Simulation summary

[HISS] NiS₂, (100)-oriented slab, about 9 Å thick, with tellurium in place of the outermost sulfur: density of states within about 0.2 eV of the Fermi energy = 0.495 states/eV per atom
[HSE12s] tetragonal PtAu (space group P4/nmm, tetragonal), (101) face, 10.6-Å-thick slab: density of states within about 0.2 eV of the Fermi energy = 0.400 states/eV per atom
[HSE06] monoclinic Pt₂Pd₂Sn (space group C2/m, monoclinic): density of states within about 0.2 eV of the Fermi energy = 0.401 states/eV per atom
[PBEsol] orthorhombic TaNb₂Mo₃ (space group Cmmm, orthorhombic), (010) face, 4.6-Å-thick slab: density of states within about 0.2 eV of the Fermi energy = 1.298 states/eV per atom
[HSE06] tetragonal CaPd₄In₂ (space group I4/mcm, tetragonal), (100) face, 7.9-Å-thick slab (remark: doubtful): density of states within about 0.2 eV of the Fermi energy = 0.352 states/eV per atom
[optPBE-vdW] rhombohedral BaPt₃ (space group R3̄m, rhombohedral): density of states within about 0.2 eV of the Fermi energy = 0.527 states/eV per atom
[LDA] MgAl₂B₆, (101̄0)-oriented slab, ~14 Å thick ({11-20} of the parent hexagonal lattice), outermost Al replaced by In: density of states within about 0.2 eV of the Fermi energy = 0.172 states/eV per atom
[HSE12s+SOC] monoclinic SrPt₂InSb (space group P2₁/m, monoclinic): density of states within about 0.2 eV of the Fermi energy = 0.440 states/eV per atom
[LDA] HfTaNiSi2 (space group C2/m), (010) surface, 3.8 Å film: density of states within about 0.2 eV of the Fermi energy = 0.580 states/eV per atom
[HISS] Au2AgAl (space group P4/mmm): density of states within about 0.2 eV of the Fermi energy = 0.195 states/eV per atom
[optB86b-vdW] monoclinic SnSeTe (space group C2/m, monoclinic), (100) face, 5.8-Å-thick slab: density of states within about 0.2 eV of the Fermi energy = 0.243 states/eV per atom
[r²SCAN] tetragonal ScZrS (space group P4/nmm, tetragonal), (100) face, 9.0-Å-thick slab: density of states within about 0.2 eV of the Fermi energy = 0.863 states/eV per atom
[rev-vdW-DF2] tetragonal IrRh₃ (space group I4/mmm, tetragonal), (100) face, 5.7-Å-thick slab: density of states within about 0.2 eV of the Fermi energy = 1.418 states/eV per atom
[r²SCAN] TiNbO₄, (110)-oriented slab, film thickness ca. 7 Å, Miller indices {100} in the underlying tetragonal lattice, Se substitution at the outermost O positions: density of states within about 0.2 eV of the Fermi energy = 0.354 states/eV per atom
[r2SCAN+SOC] orthorhombic Nb₅Al (space group Cmmm, orthorhombic), (010) face, 6.8-Å-thick slab: density of states within about 0.2 eV of the Fermi energy = 1.466 states/eV per atom
[PBEsol] tetragonal CaGa₄ (space group I4/mmm, tetragonal), (100) face, 13.0-Å-thick slab: density of states within about 0.2 eV of the Fermi energy = 0.311 states/eV per atom
[HSE06] MgScIr₂Ga₂, (112̄0)-oriented slab, approximately 9 Å thick (remark: doubtful): density of states within about 0.2 eV of the Fermi energy = 0.335 states/eV per atom
[PBEsol] ZrNiBi (space group F-43m), (110) surface, 4.4 Å film: density of states within about 0.2 eV of the Fermi energy = 1.695 states/eV per atom
[HSE06] Rb (space group I4/mmm), (001) surface, 21.3 Å film: density of states within about 0.2 eV of the Fermi energy = 0.882 states/eV per atom
[r2SCAN+SOC] tetragonal Ti₄CuGa₅ (space group P4/m, tetragonal), (110) face, 17.5-Å-thick slab: density of states within about 0.2 eV of the Fermi energy = 0.654 states/eV per atom
[HSE06] tetragonal TiNb₂Si₂ (space group P4/mbm, tetragonal), (101) face, 9.2-Å-thick slab: density of states within about 0.2 eV of the Fermi energy = 0.351 states/eV per atom
[HSE06] Mg3Ru2PtSn3 (space group P-62m), (10-10) surface, 19.4 Å film (remark: doubtful): density of states within about 0.2 eV of the Fermi energy = 0.330 states/eV per atom
[HSE06] ZrIr2Si, (001) film, about 10 Å thick (on the ordered crystal's own axes), with Co for the outermost Ir: density of states within about 0.2 eV of the Fermi energy = 0.221 states/eV per atom, spin polarization near EF = -46.86 %, highest spin moment of any atom = 1.752 μB
[LDA] RuIn₃, (100)-oriented slab, about 7 Å thick, with gallium in place of the outermost indium: density of states within about 0.2 eV of the Fermi energy = 0.312 states/eV per atom
[PBEsol] orthorhombic Ag₄Cu (space group Cmcm, orthorhombic), (100) face, 5.9-Å-thick slab: density of states within about 0.2 eV of the Fermi energy = 0.314 states/eV per atom
[mBEEF] rhombohedral Nb₂W₅ (space group R3̄m, rhombohedral), (101̄1) face, 7.6-Å-thick slab: density of states within about 0.2 eV of the Fermi energy = 0.883 states/eV per atom
[PBEsol] Fe2CoNi4 (space group R3m), (11-20) surface, 4.9 Å film: density of states within about 0.2 eV of the Fermi energy = 1.428 states/eV per atom, spin polarization near EF = -71.38 %, highest spin moment of any atom = 2.951 μB
[HSE06] tetragonal ordered Ta₁.₅Nb₀.₅Mn (space group P4/mmm, tetragonal), (101) face, 11.7-Å-thick slab: density of states within about 0.2 eV of the Fermi energy = 0.553 states/eV per atom
[HSE06+D3(BJ)] TaPt2SSe5 (space group Cm), sheet, 2 layers: density of states within about 0.2 eV of the Fermi energy = 0.303 states/eV per atom
[HSE06] orthorhombic Y₆Ru₅Ag (space group Immm, orthorhombic), (001) face, 7.2-Å-thick slab: density of states within about 0.2 eV of the Fermi energy = 0.662 states/eV per atom
[HSE06] tetragonal Hf₅Zn (space group P4/mmm, tetragonal), (110) face, 8.9-Å-thick slab: density of states within about 0.2 eV of the Fermi energy = 0.939 states/eV per atom
[BEEF-vdW] tetragonal Co₄PdAl₅ (space group P4/mmm, tetragonal), (101) face, 5.5-Å-thick slab: density of states within about 0.2 eV of the Fermi energy = 0.627 states/eV per atom, spin polarization near EF = -25.27 %, highest spin moment of any atom = 1.544 μB